Computed values

Q: What does PET-MAD, on structures that it relaxed and DFT didn't give for the (100) face of cubic Ti₃GaN in Pm3̄m, cubic (remark: on the TiGa side of (100), with the saddle 0.35 eV below the gas)?
A: The H₂O dissociation barrier starting from the gas-phase molecule, with energies and relaxed structures from a machine-learned interatomic potential is 0.00 eV.

Task: estimate the PET-MAD, on structures that it relaxed and DFT didn't result for the (001) face of tetragonal BaNb₇O₉ in P4/mmm, tetragonal (remark: on the BaO side of (001), with the saddle 0.84 eV below the gas).
Answer: H₂O dissociation barrier starting from the gas-phase molecule, with energies and relaxed structures from a machine-learned interatomic potential 0.00 eV

Q: What does PET-MAD, on structures that it relaxed and DFT didn't give for the (100) face of cubic MgCu₄In in F4̄3m, cubic (remark: on (100), with the saddle 0.20 eV below the gas)?
A: The H₂O dissociation barrier starting from the gas-phase molecule, with energies and relaxed structures from a machine-learned interatomic potential is 0.00 eV.

Q: What does PET-MAD, on structures that it relaxed and DFT didn't give for the (010) face of orthorhombic Fe₃NiP₂ in Pmc2₁, orthorhombic (remark: on (010), with the saddle 0.20 eV below the gas)?
A: The H₂O dissociation barrier starting from the gas-phase molecule, with energies and relaxed structures from a machine-learned interatomic potential is 0.00 eV.